## Ti$_{2}$TaMn$_{3}$ in P4/mmm
r²SCAN results
remark: metallic, and in good metals electrons carry most of the heat
B/G ratio: 1.65
longitudinal wave velocity: 5.33 km/s
v$_{t}$: 3.09 km/s
Debye-averaged speed of sound: 3.43 km/s
Debye temp.: 424 K
minimum phonon thermal conductivity: 1.1 W/m-K